- Ge(110), with one F on each top Ge atom, etch step (*Ge)(*GeF)2GeF + MeOH(g) → (*Ge)(*GeF)2Ge(OCH3) + HF(g) (MeOH replacing F), 1.36 nm² cell: r2SCAN+rVV10 (remark: not checked against measurements) adsorption energy E_ads prior to reaction, with negative values for exothermic adsorption -0.77 eV, ΔEr from isolated reactants to desorbed products -0.05 eV, E(adsorbed products) − E(separated reactants) -0.49 eV, E_des of the gaseous product 0.44 eV
- TiCpCl3 adsorbed on Si-terminated C54-TiSi2(111) precovered with 3.3 (Cp) per nm², periodic surface cell of 1.82 square nanometres: optB88-vdW//rev-vdW-DF2 (remark: the same calculation in rev-vdW-DF2 missed its lab check on clean surfaces; the clean surface's cell may differ in width) ΔE_ads relative to the clean surface (positive = weaker adsorption) -0.14 eV